Simulation summary

| Crystal | Symmetry | Method | λ at the reflectance dip [nm] | dip reflectance [%] |
|---|---|---|---|---|
| Nb-Pd-Pt compound Nb6PdPt | Pm-3 | DFT (r2SCAN) | 580 | 64 |
| strontium lanthanum carbide (SrLaC4) | C2/m | DFT (r2SCAN) | 530 | 2 |
| lanthanum gold aluminum germanide (LaAu2Al4Ge) | P4/nmm | DFT (r2SCAN) | 650 | 47 |
| LiPaNi4 | F-43m | DFT (r2SCAN) | 550 | 54 |
| SrLaSe2 | R-3m | r2SCAN+rVV10 | 490 | 9 |
| Nb-Mn-Ru-Ir compound NbMnRuIr | F-43m | DFT (r2SCAN) | 430 | 56 |
| Y-Sc-Al compound Y2ScAl2 | P4/mbm | DFT (r2SCAN) | 510 | 42 |
| TbPdSb | P63/mmc | DFT (r2SCAN) | 410 | 38 |
| magnesium rhodium silicide (MgRh4Si6) | I-42m | DFT (r2SCAN) | 720 | 38 |
| titanium nickel phosphide (Ti2NiP2) | P63/mmc | DFT (r2SCAN) | 540 | 46 |
| Hf6PdGa2 | P-62m | DFT (r2SCAN) | 600 | 50 |
| ScMgAuIn | F-43m | DFT (r2SCAN) | 570 | 39 |
| Mg3Al8 | C2/m | DFT (r2SCAN) | 710 | 81 |
| zirconium gallium antimonide (Zr5GaSb2) | I4/mcm | DFT (r2SCAN) | 410 | 38 |
| Ba2RhPtN | P4/mmm | r2SCAN+rVV10 | 410 | 43 |
| W-Ir compound WIr8 | I4/mmm | DFT (r2SCAN) | 720 | 67 |
| manganese nickel phosphide (Mn2Ni3P) | R-3m | DFT (r2SCAN) | 670 | 54 |
| ordered BaZn2Ga1.5Al0.5 | P-4m2 | DFT (r2SCAN) | 670 | 49 |
| Y-Sc-Pd-In compound YSc2Pd4In | R-3m | DFT (r2SCAN) | 430 | 28 |
| La-Y-In compound LaYIn2 | Fm-3m | DFT (r2SCAN) | 510 | 58 |
| Ti4AsTe5 | C2/m | DFT (r2SCAN) | 560 | 34 |
| Y3Ag2In3 | P-62m | DFT (r2SCAN) | 450 | 43 |
| Sc-Mg-In compound ScMg2In5 | I4/mmm | DFT (r2SCAN) | 430 | 71 |
| Au-Zn-Al compound Au4ZnAl2 | Pbam | DFT (r2SCAN) | 580 | 61 |
| SrMo2Si2C | P4/mmm | DFT (r2SCAN) | 410 | 43 |
| Ca-Pt-Ga compound Ca2PtGa10 | I4/mmm | DFT (r2SCAN) | 730 | 53 |
| zirconium tantalum boride (ZrTa2B6) | P6/mmm | DFT (r2SCAN) | 390 | 37 |
| Rh-In-Bi compound RhInBi | F-43m | DFT (r2SCAN) | 690 | 54 |
| Ca-Al compound Ca3Al11 | Immm | DFT (r2SCAN) | 670 | 61 |
| La2Pt4Zn3Ga | P-4m2 | DFT (r2SCAN) | 510 | 45 |
| Ca2MgPt2 | Immm | DFT (r2SCAN) | 500 | 33 |
| La-Pd-Au compound LaPd8Au4 | I4/mmm | DFT (r2SCAN) | 430 | 51 |